First-principles data

- amorphous SiO2 surface bearing 4.1 OH groups per nm², reaction O-[C5H13O2Si]* + Hf(NEtMe)4 → O-Hf(NEtMe)3* + [C5H13O2Si]NEtMe (Hf(NEtMe)4 = tetrakis(ethylmethylamido)hafnium) at a full inhibitor layer of trimethoxy(propyl)silane (bound by Si(nPr)(OMe)3 + H* → SiC5H13O2* + CH4O; 2.8 per nm²), less one molecule per cell,, 1.45 nm² surface unit cell: HSE06-D3(BJ)//r²SCAN+rVV10 (remark: not checked against measurements; crowded by its periodic images; one patch of a glass that a learned potential made; the slab has a lower form) ETS − EIS, with the adsorbed state as initial state (IS) 2.57 eV